DFT results

According to the study of adsorption in HSE06 (starting from r2SCAN's structures), Fe2Mo3O12 (100) (#60) (slab: large) has a DFT-HSE06 adsorption energy of atomic chlorine of 2.27 eV, a DFT-HSE06 adsorption energy of atomic fluorine of 2.64 eV and a chlorine adsorption energy minus fluorine adsorption energy with the HSE06 hybrid functional of -0.37 eV.

According to r2SCAN+rVV10, AgCdGaTe3 (#8) has a calculated density of 5.88 g/cc, an energy relative to competing phases of 22 meV/atom and an E_coh of 2.86 eV per atom.

At the DFT-HSE06 level, In4TiSe2S6 (#160) shows a calculated direct band gap of 1.85 eV.

According to DFT-r2SCAN, Sc5AgPb3 (#193) has a calculated density of 7.63 g/cc, an energy relative to competing phases of 11 meV/atom, an E_coh of 4.02 eV per atom and a D(EF) of 0.54 per eV per atom.

According to DFT (LDA), MgB2C2 (#64) (compare: elements) has a LDA equilibrium volume of 9.22 Å^3/atom and an E_f (LDA) of -0.166 eV per atom.

According to r2SCAN, against HSE06's band edges, a H_i center in GaI (#63) (remark: relaxed again to a volume 13% larger than its try's) has a donor ionization energy of 0.80 eV, an acceptor level above the VBM of 1.48 eV, a min(ET − EV, EC − ET) for the deepest defect level of 0.80 eV and an E_f(H_i⁺, EF = E_VBM) of -0.06 eV.

According to DFT-r2SCAN, Nd3Ni2In2Sn5 (#65) (remark: 4f moments left out) has a magnetic moment of 0.00 Bohr magnetons per atom.

At the DFT-r2SCAN level, Ni4GeAs (#11) shows a calculated density of 8.73 g/cc, an energy relative to competing phases of 57 meV/atom, an E_coh of 4.44 eV per atom and a D(EF) of 0.47 per eV per atom.

At the RPBE level, Ba2O (0001) (#164) shows a N adsorption energy (RPBE) of -0.96 eV.

At the r2SCAN+rVV10 level, a V_O[0] center in dolomite-type SrSn(BO3)2 (in the oxygen-rich limit) shows an energy of formation of 5.49 eV.

According to DD-RSH-CAM with spin-orbit coupling, GeSiB5 (P21/c) has a calculated E_gap of 2.06 eV.

According to DFT-r2SCAN, rock-salt LuH has an E_form of -0.30 eV per atom.